DFT results

CuGaSe4Sn (space group I-4, tetragonal), ε_biax = +2% in the (001) plane, all other strains zero by r²SCAN => energy difference ΔE with respect to the unstrained lattice 4.744 meV atom⁻¹, average in-plane stress (tensile positive) 1.512 GPa
Al3CuRu (space group I4mm, tetragonal), under +2.25% shear between [110] and [001] by SevenNet-0 (machine-learned potential) => energy difference ΔE with respect to the unstrained lattice 0.813 meV atom⁻¹, shear component of the stress tensor 0.826 GPa
I7Nb3Te (space group P3m1, trigonal), ε = +1.6% along [11-20], all other strain components zero by rev-vdW-DF2 => energy difference ΔE with respect to the unstrained lattice 1.894 meV atom⁻¹, applied uniaxial stress (σ > 0 for tension) 1.277 GPa
C9Si2Sn (space group P-4m2, tetragonal), uniaxial strain ε = +1.2% along [110] by PET-MAD-S 1.6 (machine-learned potential) => energy difference ΔE with respect to the unstrained lattice 1.428 meV atom⁻¹, applied uniaxial stress (σ > 0 for tension) 4.612 GPa
elemental nitrogen (space group P6_3/mmc, hexagonal), +1% biaxial strain parallel to (0001) by r2SCAN+D3(BJ) => energy difference ΔE with respect to the unstrained lattice -0.542 meV atom⁻¹, average in-plane stress (tensile positive) 0.077 GPa
HfZrSn2S8 (space group C2/m), -1.2% biaxial strain in the (001) plane by SevenNet-l3i5 (machine-learned potential) => energy difference ΔE with respect to the unstrained lattice 1.726 meV atom⁻¹, average in-plane stress (tensile positive) -0.978 GPa
FeNi4Zn3 (space group P4/mmm, tetragonal), -1% biaxial strain parallel to (001) by SevenNet-l3i5 (machine-learned potential) => energy difference ΔE with respect to the unstrained lattice 0.747 meV atom⁻¹, average in-plane stress (tensile positive) -1.035 GPa
CrB-type manganese monoboride, +1% biaxial strain parallel to (001) by PET-OMat-S (machine-learned potential) => energy difference ΔE with respect to the unstrained lattice 2.245 meV atom⁻¹, average in-plane stress (tensile positive) 4.323 GPa
Co2Nb (space group P6_3/mmc, hexagonal), uniaxial strain ε = -0.5% along [0001] by HSE (remark: doubtful) => energy difference ΔE with respect to the unstrained lattice 0.266 meV atom⁻¹, applied uniaxial stress (σ > 0 for tension) -1.001 GPa
Rb3TcO4 (space group I-42m), +1% uniaxial strain along [100] by GGA-PBEsol => energy difference ΔE with respect to the unstrained lattice 0.301 meV atom⁻¹, applied uniaxial stress (σ > 0 for tension) 0.484 GPa
Ba4Mg3Zn (space group P4/mmm), +2.4% biaxial strain in the (001) plane by PET-MAD-S 1.6 (machine-learned potential) => energy difference ΔE with respect to the unstrained lattice 3.977 meV atom⁻¹, average in-plane stress (tensile positive) 0.670 GPa
Mo2SSe2Te (space group P3m1), +2% biaxial strain in the (0001) plane by rev-vdW-DF2 => energy difference ΔE with respect to the unstrained lattice 10.08 meV atom⁻¹, average in-plane stress (tensile positive) 3.850 GPa
Mo3S2Se4 (space group Cm), +1.5% biaxial strain in the (001) plane by PET-OMat-S+D3(BJ) (machine-learned potential) => energy difference ΔE with respect to the unstrained lattice 3.158 meV atom⁻¹, average in-plane stress (tensile positive) 1.711 GPa
AgCu7 (space group P-6m2, hexagonal), -0.75% biaxial strain parallel to (10-10) by EAM (force field) => energy difference ΔE with respect to the unstrained lattice 0.823 meV atom⁻¹, average in-plane stress (tensile positive) -1.410 GPa
BaTiO3 (space group Amm2), +4.5% shear strain between [010] and [100] by vdW-DF-C09 => energy difference ΔE with respect to the unstrained lattice 10.49 meV atom⁻¹, shear component of the stress tensor 5.831 GPa
zinc monosulfide (space group P6_3mc, hexagonal), uniaxial strain ε = +2.4% along [11-20] by PET-OMAD-S (machine-learned potential) => energy difference ΔE with respect to the unstrained lattice 3.099 meV atom⁻¹, applied uniaxial stress (σ > 0 for tension) 2.151 GPa
Sr2Bi2O2Se3 (space group C2/m), +1.5% biaxial strain in the (001) plane by r²SCAN => energy difference ΔE with respect to the unstrained lattice 2.913 meV atom⁻¹, average in-plane stress (tensile positive) 1.306 GPa
Au4Ti (space group I4/m, tetragonal), +2% biaxial strain parallel to (001) by PET-MAD-S 1.6 (machine-learned potential) => energy difference ΔE with respect to the unstrained lattice 3.691 meV atom⁻¹, average in-plane stress (tensile positive) 1.666 GPa
Pb4SSe2Te (space group C2/m), +0.75% biaxial strain in the (001) plane by r²SCAN => energy difference ΔE with respect to the unstrained lattice 0.953 meV atom⁻¹, average in-plane stress (tensile positive) 0.696 GPa
InNZr3 (space group Pm-3m, cubic), uniaxial strain ε = -3% along [001] by DFT-LDA (remark: doubtful) => energy difference ΔE with respect to the unstrained lattice 3.044 meV atom⁻¹
Ba2AlNbO6 (space group Fm-3m), +2% biaxial strain in the (111) plane, other dimensions held by r²SCAN => energy difference ΔE with respect to the unstrained lattice 12.54 meV atom⁻¹, average in-plane stress (tensile positive) 8.039 GPa
Rb2Pt3S4 (space group Fmmm), -2% biaxial strain in the (001) plane by DFT-LDA => energy difference ΔE with respect to the unstrained lattice 5.889 meV atom⁻¹, average in-plane stress (tensile positive) -2.025 GPa
C7H4Cl2O (space group P2_1, monoclinic), -1.5% biaxial strain parallel to (001) by r2SCAN+D3(BJ) => energy difference ΔE with respect to the unstrained lattice 0.196 meV atom⁻¹, average in-plane stress (tensile positive) -0.243 GPa
87R-carborundum (space group R3m, rhombohedral), -1.2% biaxial strain parallel to (11-20) by r²SCAN => energy difference ΔE with respect to the unstrained lattice 5.428 meV atom⁻¹, average in-plane stress (tensile positive) -7.126 GPa